Compound; Symmetry; Theory; Result
Zr4AsTe5; Cm; r²SCAN+rVV10; "mean surface energy of the equilibrium shape 0.76 J/m²; share of the equilibrium shape on its main form of face 30 %; flatness of the equilibrium shape 1.16; elongation of the equilibrium shape 1.11; sphericity of the equilibrium shape 0.92; formation energy of a 5 nm particle -0.918 eV per atom"
MgAl2GeN4; Pmn21; DFT-r2SCAN; "mean surface energy of the equilibrium shape 2.32 J/m²; flatness of the equilibrium shape 1.05; formation energy of a 5 nm particle -0.969 eV per atom"